[r²SCAN] α-gallium(III) fluoride, (101̄0) surface plane, 7.2 Å thick layer (remark: doubtful: two programs disagree under PBEsol): surface formation energy = 0.89 J/m^2
[HSE] FePdNi₄ (C2/m), (100) surface plane, 11.3 Å thick layer (remark: doubtful: it includes the strain energy of another functional's geometry): surface formation energy = 1.76 J/m^2
[HISS] SnGeTe₂ (Cm), (010) surface plane, 4.3 Å thick layer (remark: doubtful: it includes the strain energy of another functional's geometry): surface formation energy = 0.15 J/m^2
[MACE-MPA-0 (machine-learned potential)] Pd4Cu5 (I4/mmm), (110) surface, 17.0 Å film: surface formation energy = 1.40 J/m^2
[PET-MAD-S 1.6 (machine-learned potential)] SrCa₂In₂Ge (Cmcm), (010) surface plane, 11.7 Å thick layer: surface formation energy = 0.46 J/m^2
[r2SCAN+SOC] Pd₅Zn₄Al (P4/mmm), (110) surface plane, 4.4 Å thick layer (remark: doubtful: it includes the strain energy of another functional's geometry): surface formation energy = 1.35 J/m^2
[r²SCAN] Rh₂Ni₃ (R3̄m), (101̄1) surface plane, 6.7 Å thick layer (remark: doubtful): surface formation energy = 2.39 J/m^2
[optB88-vdW] Zr₆VGa₂ (P6̄2m), (101̄0) surface plane, 19.6 Å thick layer (remark: doubtful: it includes the strain energy of another functional's geometry): surface formation energy = 1.78 J/m^2
[r2SCAN+SOC] Ba₂Pt (R3̄m), (112̄0) surface plane, 11.3 Å thick layer: surface formation energy = 0.53 J/m^2
[PET-OMAD-S (machine-learned potential)] IrRh4 (I4/m), (110) surface, 4.2 Å film: surface formation energy = 2.80 J/m^2
[SOGGA] Co₅Ga₆ (Immm), (001) surface plane, 6.0 Å thick layer (remark: doubtful: it includes the strain energy of another functional's geometry): surface formation energy = 1.86 J/m^2
[SevenNet-0 (machine-learned potential)] Y₂CuGa (Fm3̄m), (110) surface plane, 4.9 Å thick layer: surface formation energy = 0.75 J/m^2
[SevenNet-0 (machine-learned potential)] YTi₂Co₂ (I4/mmm), (100) surface plane, 12.3 Å thick layer: surface formation energy = 1.47 J/m^2
[DFT-LDA] Ni₃Sn₂Sb (Cmcm), (110) surface plane, 5.9 Å thick layer (remark: doubtful: it includes the strain energy of another functional's geometry): surface formation energy = 1.45 J/m^2
[OFR2] Sc₂Ag₃ (I4/mmm), (110) surface plane, 9.8 Å thick layer (remark: doubtful: it includes the strain energy of another functional's geometry): surface formation energy = 1.23 J/m^2
[HSE] CaAgGe2 (Pnma), (010) surface, 10.8 Å film (remark: doubtful: it includes the strain energy of another functional's geometry): surface formation energy = 0.87 J/m^2